Calculated properties

At the r²SCAN+rVV10 level, Be3ReO3N2H (Pm, no. 6) shows an E_f of -1.90 eV/atom. According to DFT (r2SCAN), Se5S (C2, no. 5) has an E_f of 0.02 eV/atom. At the r²SCAN+rVV10 level, Li4Bi3SbSe8 (P3m1, no. 156) shows an E_f of -0.78 eV/atom. According to DFT (r2SCAN), GdCu18In9Ga8O36 (P1, no. 1) has an E_f of -1.44 eV/atom. At the DFT (r2SCAN) level, FeV3N4 (P-6m2) shows an E_f of -1.01 eV/atom. According to DFT (r2SCAN), the Cu-Ag compound Cu3Ag (P4/nmm, no. 129) has an E_f of 0.06 eV/atom. According to HSE06+D3, Cs3LiAg2TeS2 (P21/m, no. 11) has an E_f of -0.97 eV/atom. At the DFT (r2SCAN) level, the Fe-Pt compound Fe26Pt3 (R3m, no. 160) shows an E_f of 0.01 eV/atom. According to hybrid DFT (HSE06), Ag23Hg(AsO4)7(SO4) (C2, no. 5) has an E_f of -0.68 eV/atom. At the DFT (r2SCAN) level, Al4Si2C5 (P1, no. 1) shows an E_f of -0.21 eV/atom. According to DFT (r2SCAN), BaSrCaMgSi2O8 (P3m1, no. 156) has an E_f of -3.26 eV/atom. According to DFT (r2SCAN), erbium iridium boride (ErIr3B) (Pm-3m, no. 221) has an E_f of -0.76 eV/atom. According to DFT (r2SCAN), Sr2Si5N8 (Pmn21) has an E_f of -1.39 eV/atom. At the DFT (r2SCAN) level, gold scandium gallium oxide (Au3Sc2GaO6) (C2/m, no. 12) shows an E_f of -2.04 eV/atom. According to r²SCAN+rVV10, tin silicide (SnSi5) (C2/m, no. 12) has an E_f of 0.06 eV/atom. At the r²SCAN+rVV10 level, Bi23MoAs7Te24Se (Cm, no. 8) shows an E_f of -0.13 eV/atom. According to DFT (r2SCAN), KHf2Au3Ga3 (P-6m2) has an E_f of -0.49 eV/atom. According to DFT (r2SCAN), Mg11BeB18O39 (P3m1, no. 156) has an E_f of -2.76 eV/atom. At the DFT (r2SCAN) level, LaLu5Mg4Ga2HfGe3O24 (C2, no. 5) shows an E_f of -3.01 eV/atom. According to r²SCAN+rVV10, Zr2C (P-3m1) has an E_f of -0.68 eV/atom. At the DFT (r2SCAN) level, LiYMgB2N4 (P2/m, no. 10) shows an E_f of -1.29 eV/atom. At the DFT (r2SCAN) level, MgHf23C12N12 (Pm, no. 6) shows an E_f of -1.52 eV/atom. At the r²SCAN+rVV10 level, cerium thorium oxide (CeThO4) (P-3m1, no. 164) shows an E_f of -3.95 eV/atom. According to DFT (r2SCAN), cobalt niobium sulfide (CoNb4S4) (C2/m, no. 12) has an E_f of -0.92 eV/atom.